First-principles data

| compound | symmetry | case | theory | remark | surface energy per unit area [J/m2] |
|---|---|---|---|---|---|
| Sr₃CaTi₄O₁₂ (strontium calcium titanium oxide) | C2, monoclinic | (201̄) slab | DFT-r2SCAN | - | 1.17 |
| Y4BSe3 | Cmmm | (010) surface | DFT-r2SCAN | - | 0.74 |
| Zr-Cd-Bi compound Zr₅CdBi₃ | P6₃/mcm, hexagonal | (112̄2) slab | DFT-r2SCAN | perhaps lowered by a distortion | 1.16 |
| Mg₄Rh₇As₆ (magnesium rhodium arsenide) | Im3̄m, cubic | (111) slab | DFT-r2SCAN | - | 1.15 |
| Nb₄CrSi₃ (niobium chromium silicide) | I4/mcm, tetragonal | (101) slab | DFT-r2SCAN | - | 2.33 |
| GeC₆P₂H₁₈Cl₄ | P2₁/c, monoclinic | (110) slab | r²SCAN+rVV10 | - | 0.17 |
| PbSnSe2 | R-3m | (10-17) surface | RPBE | - | 0.07 |
| Zr-Zn-Al compound Zr₂ZnAl₃ | R3̄m, rhombohedral | (101̄4) slab | DFT-r2SCAN | - | 1.93 |
| Cr-Mn-Ga compound Cr₂Mn₃Ga | P3̄m1, trigonal | (0001) slab | DFT-r2SCAN | - | 1.66 |
| Cu₂PS₄ | I4̄, tetragonal | (100) slab | DFT-r2SCAN | - | 0.42 |
| Ba2CdTe3 | Pnma | (001) surface | r²SCAN+rVV10 | - | 0.44 |
| chalcopyrite GaAs₀.₅P₀.₅ | - | (102) slab | r²SCAN+rVV10 | - | 0.95 |